rhombohedral antimony telluride (orbitals: Sb Te) was studied in the single-layer tool (HSE06, on r2SCAN+D4's structure), where its HSE06 band gap of the free-standing monolayer equals 1.08 eV.
Within HSE06 hybrid DFT, BaPb2As2 (R-3m) is found to have a HSE06 band gap of the free-standing monolayer of 1.03 eV.
copper gallium diselenide (P2/m, no. 10) was studied in HSE06 hybrid DFT, where its HSE06 band gap of the free-standing monolayer equals 1.88 eV.
Within the single-layer tool (HSE06, on r2SCAN+rVV10's structure), Bi2GeS4 (R-3m, no. 166) is found to have a HSE06 band gap of the free-standing monolayer of 1.44 eV.
bismuth oxide (P-4, no. 81) was studied in the single-layer tool (HSE06, on r2SCAN+D4's structure), where its HSE06 band gap of the free-standing monolayer equals 1.02 eV.
2H-molybdenum ditelluride was studied in the single-layer tool (HSE06, on r2SCAN+rVV10's structure), where its HSE06 band gap of the free-standing monolayer equals 1.50 eV.
Within the single-layer tool (HSE06, on r2SCAN+rVV10's structure), MoTaTe3I (Pmna, no. 53) is found to have a HSE06 band gap of the free-standing monolayer of 1.42 eV.
Ca4Ag4Bi4Ge4O3H3Se14Cl (P2_1/m, no. 11) was studied in the single-layer tool (HSE06, on r2SCAN+rVV10's structure), where its HSE06 band gap of the free-standing monolayer equals 1.13 eV.
molybdenite (molybdenum disulfide) (P6_3/mmc, no. 194) was studied in the single-layer tool (HSE06, on r2SCAN+rVV10's structure), where its HSE06 band gap of the free-standing monolayer equals 2.15 eV.
SnSb2Te4 (R-3m, no. 166) was studied in HSE06 hybrid DFT, where its HSE06 band gap of the free-standing monolayer equals 0.91 eV.
Within the single-layer tool (HSE06, on r2SCAN+rVV10's structure), CuPSe2 (P2_1/c, no. 14) is found to have a HSE06 band gap of the free-standing monolayer of 2.11 eV.
Within the single-layer tool (HSE06, on r2SCAN+rVV10's structure), Sr2Pb4O2H2S5 (R-3m, no. 166) is found to have a HSE06 band gap of the free-standing monolayer of 1.09 eV.
Within the single-layer tool (HSE06, on r2SCAN+rVV10's structure), VLi2Cl6 (R-3, no. 148) (orbitals: Cl Li V) is found to have a HSE06 band gap of the free-standing monolayer of 2.40 eV.
Within HSE06 hybrid DFT, Tl2Ge6S7 (Cm, no. 8) is found to have a HSE06 band gap of the free-standing monolayer of 0.58 eV.
Within HSE06 hybrid DFT, beta-lead(II) oxide is found to have a HSE06 band gap of the free-standing monolayer of 3.69 eV.